Computed values

DFT (r2SCAN) predicts that tetragonal Ag3 Br3 I1 Na1 (#123) (remark: doubtful: the cell and its end members may not have kept one structure) has an energy of mixing from Na4Br3I and Ag4Br3I in the Pm-3m structure of 9.445 meV/atom.